- amorphous SiOCN with 11% H (modelled as Si40O40N18C10H14), reaction Si-C + H2 → Si-H + H-C of one molecule with one Si-C bond, at one 1.98 Å bond picked for a low transition state, with the attacked Si bonded to 2 O, 1 N and 1 C, and the leaving C to 2 H and 2 Si at angles of 97°, 109° and 140° to the bond, in the product: r2SCAN+rVV10 (remark: the glass is a bond-switching model) net Bader charge of the silicon atom under attack 3.09 e, Bader charge q(C) of the leaving atom -0.79 e, q_Bader(attacking H of the molecule) -0.66 e, atoms-in-molecules (AIM) net charge of the transferred hydrogen 0.02 e
- the gas-phase dissociative ionization e⁻ + GaMe(OH)2 → GaMe(OH) + OH⁺ + 2 e⁻: r2SCAN-D4//ωB97X-D3(BJ) (remark: not checked against measurements) thermochemical threshold at 0 K 17.31 eV
- bare, unpassivated (-111) surface of the monoclinic polymorph of HfO2, Mo atom (bonded to 2 O and 2 Cl, and to 2 O of the surface) of intact adsorbed MoO2Cl2, surface coverage 0.76 nm⁻²: r2SCAN+rVV10 height above the topmost non-hydrogen atom of the adsorbate-free surface 1.3 Å
- Ag at the Σ7 (111) twist grain boundary in fcc Cu, one solute atom per 1.16 nm²: RPBE (remark: the same calculation in r2SCAN missed its lab check) lowest segregation energy, referenced to a substitutional site in bulk Cu (negative values favour segregation) -0.14 eV
- non-crystalline Si3N4 with 4.3 surface NH2 and 4.3 surface NH per square nanometer, reaction N-H* + Hf(NMe2)4 → N-Hf(NMe2)3* + HNMe2 (Hf(NMe2)4 = tetrakis(dimethylamido)hafnium) at a full inhibitor layer of trichloro(propyl)silane (bound by Si(nPr)Cl3 + H* → SiC3H7Cl2* + HCl; 2.6 per nm²), cell footprint 1.16 nm²: HSE06-D3(BJ)//r2SCAN+rVV10 (remark: not checked against measurements; an unconfirmed saddle; its edge-sharing tetrahedra may be unusually reactive; one patch of a glass that a learned potential made; the slab has a lower form) transition-state energy relative to the separated reactants 1.78 eV, surface reaction barrier starting from the adsorbed state 2.61 eV, ΔE_TS, inhibited minus uninhibited surface, each at its best site 2.71 eV
- substitutional Rh on the Al site at the Σ3 (111)[1-10] symmetric tilt grain boundary of CsCl-type RhAl, substituting on the most open Al site, one antisite atom per 0.61 nm²: r²SCAN (remark: not checked against measurements) bulk-to-segregation-site energy difference for the solute, substitutional in bulk RhAl as reference (negative = exothermic segregation) -0.50 eV
- Si2N2O (Cmc2_1, #36), O_N–F_O, q = 0: r²SCAN Bader charge on a single Si atom at 0.6 Å from the defect centre 2.21 e, Bader charge on a single N atom at 2.0 Å from the defect centre -2.29 e, Bader charge on a single N atom at 2.1 Å from the defect centre -2.29 e, Bader charge on a single Si atom at 2.2 Å from the defect centre 2.44 e, Bader charge on a single O atom at 2.3 Å from the defect centre -1.63 e, Bader charge on a single Si atom at 3.1 Å from the defect centre 3.16 e
- reaction ZnCl(O2CH)⁺(g, rearranged) → Zn(O2CH)(g) + Cl⁺(g): ωB97M-V//ωB97X-D3(BJ) (remark: not checked against measurements) dissociation energy at 0 K 6.64 eV